Simulation summary

CCCHCHC(C)CC adsorbed on the Ru (101̄5) facet; optB88-vdW//rev-vdW-DF2 (remark: the same calculation in rev-vdW-DF2 missed its lab check); E_form using CH₄ gas and H₂ gas as references 8.68 eV
C₂H₅/ε-TaN(101̄1) (N-terminated surface); optB88-vdW//rev-vdW-DF2 (remark: the same calculation in rev-vdW-DF2 missed its lab check); E_form using CH₄ gas and H₂ gas as references 0.11 eV
SiHOH on Si-terminated hexagonal MoSi₂(101̄1); optB88-vdW//rev-vdW-DF2 (remark: the same calculation in rev-vdW-DF2 missed its lab check); formation energy relative to H₂O(g), SiH₄(g) and H₂(g) -1.69 eV
SiCl(CH₃)₂ adsorbed on the W (110) facet; r2SCAN+rVV10//rev-vdW-DF2 (remark: the same calculation in rev-vdW-DF2 missed its lab check; some starts fell apart, so it may be short-lived); E_form using CH₄, SiH₄, HCl and H₂ gases as references -2.29 eV